Simulation summary

a-HfO2 with an OH site density of 6.7 sites/nm², reaction WF6 → WF5* + F*, 1.19 nm² periodic slab model | r2SCAN+rVV10 (remark: this method missed its lab check on barriers; a higher saddle may lie on the way; one patch of a glass that a learned potential made; other bonds change too) | transition-state energy (relative to the separated reactants) -1.70 eV